formula; case; theory; remark; result
a bilayer of GaSe-type GaInTe2 (Te-Ga-In-Te from the bottom) in AbbA CaaC stacking; sites lettered from the bottom, anions in capitals; r²SCAN+rVV10; not checked against measurements; "total energy minus that of the AbbA BccB stacking sequence 3.59 meV per unit cell; electrostatic potential offset between vacuum plateaus (top minus bottom) -207.1 mV; 2D electron density lost by the bottom layer to the top layer -1.21 ×10¹² cm⁻²"
a bilayer of GaSe-type Ga2SSe (Se-Ga-Ga-S from the bottom) on GaSe-type Ga2SSe (S-Ga-Ga-Se from the bottom) in AbbA AbbA stacking; sites lettered from the bottom, anions in capitals; optB86b-vdW; "not checked against measurements; sensitive to the choice of valence shells"; "total energy minus that of the AbbA BccB stacking sequence 63.88 meV per unit cell; interlayer spacing d (between the facing atomic planes) 3.839 Å"